Task: estimate the DFT (PBEsol) result for NaHSe (C2).
Answer: static dielectric constant 5.0

Q: What does DFT (PBEsol) give for Fr$_{2}$AgAsCl$_{6}$ (Fm$\bar{3}$m) ((001) in-plane biaxial strain of +2.4%, no out-of-plane cell relaxation)?
A: The static dielectric constant is 24.8.

Q: What does DFT (r2SCAN) give for ZnGeO3 (Amm2) (+2.4% uniaxial strain along [010], other dimensions held)?
A: The static dielectric constant is 6.7.

Q: What does r²SCAN+D3(BJ) give for BaHN (I4mm)?
A: The static dielectric constant is 17.1.

Task: estimate the DFT (r2SCAN) result for YAlF$_{6}$ (yttrium aluminum fluoride) (Fm$\bar{3}$m) (-1.5% biaxial strain parallel to (001)).
Answer: static dielectric constant 5.1

Q: What does DFT (PBEsol) give for BaIn$_{2}$O$_{4}$ (barium indium oxide) (Fd$\bar{3}$m) (under an applied pressure of 4.5 GPa)?
A: The static dielectric constant is 10.5.

Task: estimate the r²SCAN+D4 result for antifluorite Mg$_{2}$C ((110) in-plane biaxial strain of +2.25%, no out-of-plane cell relaxation).
Answer: static dielectric constant 16.5

Q: What does DFT (r2SCAN) give for K$_{2}$LiScI$_{2}$Br$_{4}$ (I4/m) (-1.5% biaxial strain parallel to (110))?
A: The static dielectric constant is 12.7.